[PBEsol+D3] ordered Mg0.75Hg0.25Te (space group #215), at 8 GPa (remark: without LO-TO splitting): top optical phonon = 336 cm⁻¹
[PET-MAD-S 1.6+D3(BJ) (machine-learned potential)] Ca3SeC3 (space group Cmmm), +1.5% uniaxial strain along [010], other dimensions held: energy relative to the unstrained cell = 2.541 meV/atom, uniaxial stress, positive in tension = 2.570 GPa